Calculated properties

When the reaction Co(CO)3(NO) → Co(CO)2(NO)* + CO* at a full inhibitor layer of (dimethylamino)trimethylsilane (bound by SiMe3(NMe2) → SiC5H14N* + ½ H2; 1.9 per nm²) on Ru(0001) (clean surface) (in-plane cell area 1.57 nm²) is calculated with r²SCAN+rVV10 (remark: the inhibitors move aside, over an unknown barrier), the q_Bader of the reacting Ru atom at the transition state is 0.23 e, the q_Bader of the reacting Co atom at the transition state is 0.64 e and the q_Bader of the reacting C atom at the transition state is 0.47 e.